Calculations on the (11-20) surface plane of AgBiPI in R3m (8.1 Å thick layer) with HSE06 hybrid DFT yield a calculated lowest direct bandgap of 1.546 eV. With HSE06@PBE, we obtain for LaLuY2N3F3 in Pm a calculated VBM–CBM gap of 2.69 eV. With PBE+rVV10L, we obtain for a sheet of As2Se3 in C2/m (4 layers) a VBM depth below vacuum of 5.12 eV. Calculations on the (110) surface plane of rock-salt tin telluride (9.1 Å thick layer) with DFT (PBE) yield a VBM depth below vacuum of 4.52 eV. Calculations on the (010) surface plane of ordered Zr0.5Ti0.5FeH in Amm2 (9.0 Å thick layer) with MACE-MPA-0 (machine-learned potential) yield a γ_surf of 1.80 J m-2. With HSE06@PBE, we obtain for Mg2GeZnO4 in P2/m a calculated VBM–CBM gap of 2.71 eV. Calculations on rock-salt MgSe in Fm-3m with PET-OMAD-S (machine-learned potential) yield a cell volume per atom of 20.2 A^3/atom. With DFT (PBE), we obtain for a (010) slab of LaNiC2 (lanthanum nickel carbide) (thickness ≈ 9 Å, indices referred to the ordered cell, Si substituted for the outermost C) a mean nearest-neighbour distance of 1.978 Å, a z_max − z_min of the atomic positions of 9.283 Å and a substituent–host nearest-neighbor distance in the film of 1.856 Å. With SCAN, we obtain for a neutral boron-on-aluminum antisite in AlBSb2 in R3m (28-atom host supercell) a density of states within about 0.4 eV of the Fermi energy of 0.036 states/eV per atom. Calculations on AgBiOTe in P4/nmm with DFT (PBEsol) yield a unit cell dimension a of 4.063 Å, a c-axis lattice parameter of 9.953 Å, a volumetric mass density of 9.305 g/cm3, a mean nearest-neighbour distance of 2.613 Å and a closest atom–atom distance of 2.362 Å. Calculations on the (110) surface of CdO in F-43m (10.9 Å film) with DFT (PBE) yield a mean nearest-neighbour distance of 2.169 Å, a film thickness measured between the outermost atomic centers of 9.083 Å and a closest atom–atom distance of 2.092 Å. With r2SCAN meta-GGA, we obtain for PtGeO3 in Cc a calculated VBM–CBM gap of 0.67 eV. Calculations on a neutral aluminum-on-gallium antisite (next to 3 As and 1 P) in ordered Al0.6Ga0.4P0.6As0.4 in Cm (30-atom host supercell) with HSE06@PBE (remark: doubtful) yield a calculated max. energy gap near E_F of 1.961 eV. With DFT (PBEsol), we obtain for the (010) surface plane of Au2S3 (gold(III) sulfide) in Fdd2 (7.1 Å thick layer) a conduction band minimum below the vacuum level of 4.86 eV. With r2SCAN meta-GGA, we obtain for the (001) surface plane of CaBi2 in Cmcm (11.3 Å thick layer) a mean nearest-neighbour distance of 3.203 Å, a film thickness measured between the outermost atomic centers of 9.321 Å and a closest atom–atom distance of 2.986 Å. With optB88-vdW, we obtain for the (10-10) surface plane of Ba2SrPt3Sb3 in R32 (6.8 Å thick layer) a calculated VBM–CBM gap of 0.00 eV. With SevenNet-0 (machine-learned potential), we obtain for ordered In1.5Al0.5O3 in Cm a max. Γ phonon freq. (computed cell) of 660.6 cm-1. Calculations on Mo6SbS8 in R-3 with DFT (PBE) (remark: doubtful) yield a density of states within about 0.4 eV of the Fermi energy of 0.385 states/eV per atom. Calculations on the (100) surface plane of Mn2NiSi in I-4m2 (3.6 Å thick layer) with DFT (PBEsol) yield a net magnetization of 1.97 μB per atom. Calculations on a neutral missing oxygen atom (site 1 of 3) in ordered Sn0.75Ge0.25O2 in Cmmm (supercell size: 48 atoms, reference: pure elements) with r2SCAN meta-GGA yield a ΔE_f of 4.48 eV. Calculations on the (010) surface plane of ordered In0.6Al0.4P0.8Sb0.2 in Cm (4.1 Å thick layer) with DFT (PBEsol) yield a conduction band minimum below the vacuum level of 3.88 eV. Calculations on the (001) surface plane of lautite (CuAsS) (5.4 Å thick layer) with DFT (PBEsol) yield a density of states within about 0.2 eV of the Fermi energy of 0.251 states/eV per atom. Calculations on a 2D form of GeBi2Se4 in R3m (1-layer-thick film) with LAK yield a calculated VBM–CBM gap of 0.45 eV. In the lab, Sm (phase not stated) shows an ordered moment of 0.15 μB (for Sm, cubic sites, total moment (4f plus conduction), form factor extrapolated to zero angle, neutron diffraction). Calculations on Sm in P63/mmc with DFT (PBE) yield a density of states within about 0.2 eV of the Fermi energy of 7.020 states/eV per atom, a mean Fermi velocity ⟨v_F⟩ of 0.700 10⁵ m/s, a spin polarisation near the Fermi level of 82.18 % and a largest on-site spin moment of 5.708 μ_B. With DFT (PBE), we obtain for a neutral molybdenum-on-hafnium antisite in ordered Hf0.5Zr0.5Mo2 in F-43m (24-atom host supercell) a density of states within about 0.4 eV of the Fermi energy of 0.690 states/eV per atom. With DFT (PBE), we obtain for a neutral carbon interstitial in TiNbGe4 in Amm2 (30-atom host supercell) a density of states within about 0.4 eV of the Fermi energy of 0.506 states/eV per atom. Calculations on Ag3Ga in R-3m with optB86b-vdW yield a calculated VBM–CBM gap of 0.00 eV. Calculations on MnFeNi in P3m1 with DFT (PBEsol) yield a formation enthalpy of 0.02 eV/atom. With DFT (PBEsol), we obtain for the (101) surface of BaZn2P2 in I4/mmm (3.8 Å film) a γ_surf of 0.71 J m-2. With vdW-DF-C09, we obtain for a neutral carbon self-interstitial in Sn3Ge8C in Pm (24-atom host supercell) a density of states within about 0.4 eV of the Fermi energy of 0.180 states/eV per atom. Calculations on the (110) surface of zinc-blende GaAs in F-43m (16.0 Å film) with r2SCAN meta-GGA yield a mean nearest-neighbour distance of 2.442 Å, a film thickness measured between the outermost atomic centers of 14.51 Å and a closest atom–atom distance of 2.422 Å. With DFT (PBE), we obtain for the (100) surface of FeNiB2 in Pmn21 (6.1 Å film) (remark: doubtful) a workfunction of 5.08 eV.